- Au3SbS3 [R3c]: DFT-r2SCAN bulk modulus 32 GPa
- CsK(H6TeO6)(SO4) [P2_1/c, #14]: DFT-r2SCAN bulk modulus 29 GPa
- CaAu2Zn2Ga2 [R-3m, #166]: DFT-r2SCAN bulk modulus 74 GPa
- Y2Ni3RuAs4 [P-4m2]: DFT-r2SCAN bulk modulus 141 GPa
- MgTi2O5 [C2/c, #15]: DFT-r2SCAN bulk modulus 177 GPa; vs measured: MgTi2O5 (karrooite, pseudobrookite type, Cmcm): bulk modulus 165 GPa (ordered cations, isothermal, K' fixed at 4, high-pressure X-ray diffraction)
- La3Fe2B2N3 [I4/mmm, #139]: DFT-r2SCAN bulk modulus 139 GPa
- MgZrNi2Sb2 [I-42d, #122]: DFT-r2SCAN bulk modulus 112 GPa
- Mn2Pd9In [P4/mmm, #123]: DFT-r2SCAN bulk modulus 161 GPa
- SrPt2B2C [I4/mmm, #139]: DFT-r2SCAN bulk modulus 179 GPa
- Mg2InSn2 [P4/mbm]: DFT-r2SCAN bulk modulus 46 GPa
- NbWB [Cmcm]: DFT-r2SCAN bulk modulus 292 GPa
- Y2PdSn3 [Cm, #8]: DFT-r2SCAN bulk modulus 78 GPa
- Sr3Rh4Ga4 [I-43m, #217]: DFT-r2SCAN bulk modulus 92 GPa
- Ba4CoTaO8 [Cmmm, #65]: r2SCAN+U bulk modulus 101 GPa
- RuIr [P-6m2, #187]: DFT-r2SCAN bulk modulus 361 GPa
- YbCuGe [P6_3/mmc, #194]: DFT-r2SCAN bulk modulus 72 GPa
- RhPd2Bi4 [C2/m, #12]: DFT-r2SCAN bulk modulus 83 GPa
- Hf2PtAu3 [P4mm, #99]: DFT-r2SCAN bulk modulus 183 GPa
- Ba3CuTe2O9 [P-3m1]: DFT-r2SCAN bulk modulus 119 GPa
- BiCu3O4 [Pm-3n, #223]: DFT-r2SCAN bulk modulus 171 GPa
- Rh5CuIn6 [P2/m]: DFT-r2SCAN bulk modulus 156 GPa
- Sc3S2 [R-3m, #166]: DFT-r2SCAN bulk modulus 89 GPa
- BaRu2BP [I4mm]: DFT-r2SCAN bulk modulus 95 GPa
- CaVF7 [P2_1/m, #11]: DFT-r2SCAN bulk modulus 49 GPa
- NdTe3 [Cmcm, #63]: r2SCAN+rVV10 bulk modulus 45 GPa
- MnScO3 [P2_1/c, #14]: r2SCAN+U bulk modulus 137 GPa
- Cu8ZnAl2 [P-1, #2]: DFT-r2SCAN bulk modulus 148 GPa
- Ho2Fe2Si2C [C2/m]: DFT-r2SCAN bulk modulus 112 GPa
- LaNi2B [P6_222, #180]: DFT-r2SCAN bulk modulus 127 GPa
- MgTi2Pd9 [P4/mmm, #123]: DFT-r2SCAN bulk modulus 172 GPa
- Dy3Mn3Ga2Si [P-62m, #189]: DFT-r2SCAN bulk modulus 78 GPa
- Sc3Rh2 [P4/mmm, #123]: DFT-r2SCAN bulk modulus 108 GPa